First-principles data

Compound  Symmetry  Case  Functional  Remark  Result
tetragonal lanthanum nickel tin silicide (LaNi2SnSi)  No. 107  -  PBE  -  lattice constant a 4.278 Å; lattice constant c 10.24 Å; density 7.141 g/cm³; mean distance to the nearest neighbour 2.538 Å; shortest distance between two atoms 2.329 Å
monoclinic HfTaSe3Te  No. 6  -  r2SCAN  -  density of states within about 0.4 eV of the Fermi level 0.399 states/eV per atom
tetragonal Zn3STe2  No. 119  (100) face, 4.2 Å film  PBE  -  ionization potential 5.25 eV
trigonal ordered Ge0.625Si0.375  No. 156  neutral interstitial O atom (O_i), 48-atom cell, Si-rich  PBEsol  -  formation energy -1.95 eV
platinum nickel silicide (PtNiSi2)  -  (110)-oriented film, about 9 Å thick, with Ru for the outermost Ni  PBEsol  -  density of states within about 0.2 eV of the Fermi level 0.354 states/eV per atom
tetragonal Co-Pd compound Co2Pd  No. 139  -  PBE  -  net magnetic moment 1.29 μB per atom
monoclinic Ti-Mo compound Ti2Mo5  No. 12  (100) face, 9.8 Å film  PBE  doubtful: it includes the strain energy of another functional's geometry  surface energy 2.54 J/m²
orthorhombic tantalum tungsten molybdenum phosphide (TaWMo2P4)  No. 38  -  PBEsol  -  density of states within about 0.4 eV of the Fermi level 0.410 states/eV per atom
LaPd2Sb2  P4/nmm  -  rev-vdW-DF2  doubtful: it includes the strain energy of another functional's geometry  formation energy -0.77 eV per atom
trigonal AlBN2  No. 156  -  PBEsol  -  calculated smallest direct gap 5.005 eV
CrAsS4  -  two-dimensional (2D) nanosheet  r2SCAN  not the ground state  formation energy -0.43 eV per atom
tetragonal ordered Ba0.5Sr0.5Sb3  No. 123  -  MACE-MPA-0 (machine-learned potential)  -  formation energy -0.41 eV per atom
MgZn3S2Te2  P3m1  (11-20) surface, 10.4 Å film  PBE  -  mean distance to the nearest neighbour 2.450 Å; distance between the film's outermost nuclei 9.182 Å; shortest distance between two atoms 2.259 Å
orthorhombic InGa3Sb2As2  No. 38  -  PBE  -  bulk modulus 49 GPa
orthorhombic perovskite CdSnO3  -  (001) face, 5.6 Å film  SevenNet-0 (machine-learned potential)  -  surface energy 0.96 J/m²
rhombohedral ordered Si0.5Ge0.25Sn0.25  No. 160  (11-20) face, 8.1 Å film, hydrogen-capped  PBE  -  ionization potential 4.58 eV